First-principles data

formula & space group & method & remark & m$_{e}$* [m0] \\
\hline
B$_{4}$SbAs$_{2}$P & No. 111 & PBE+D3(BJ) & doubtful & 0.30 \\
Sn$_{2}$HfSiO$_{8}$ & No. 47 & r²SCAN & - & 0.32 \\